| Crystal | Case | Method | Work function [eV] |
|---|---|---|---|
| ReCoB | (100) film, about 8 Å thick | r2SCAN meta-GGA | 5.3 |